Simulation summary

| compound | symmetry | theory | result |
|---|---|---|---|
| CsSbAsF7 | P21 | r²SCAN+D3 | magnetic moment 0.00 μB per atom |
| rhombohedral Ag$_3$BiS$_3$ | R3m | r²SCAN+D4 | computed band gap 1.34 eV |
| MnNiBeAl | F-43m | DFT-r2SCAN | formation energy -0.33 eV per atom |
| tetragonal CdMn$_2$O$_4$ | I4$_1$/a | DFT-r2SCAN | formation energy -1.86 eV per atom |
| rhombohedral NaCl$_3$ | R$\bar{3}$m | DFT-r2SCAN | formation energy -1.04 eV per atom |
| cubic HfVCrAl | F$\bar{4}$3m | r²SCAN+rVV10 | formation energy -0.30 eV per atom |
| orthorhombic KCuS | Pnma | DD-r²SCANH with spin-orbit coupling | computed band gap 3.95 eV |
| TaRuSb | F-43m | r²SCAN+rVV10 | volume 19.3 Å³ per atom |
| RbSrAlF6 | F-43m | DFT-HSE06 | volume 16.8 Å³ per atom |
| Ti3Bi | Pm-3n | DFT-r2SCAN | magnetic moment 0.66 μB per atom |
| triclinic NaMn$_2$F$_6$ | P1 | r²SCAN+U | density 3.40 g/cm³; states at Fermi level 0.12 per eV per atom |
| tetragonal Sr$_2$GdRuO$_6$ | I4/m | DFT-r2SCAN | density 6.31 g/cm³; energy above competing phases 12 meV/atom; cohesive energy 5.77 eV/atom |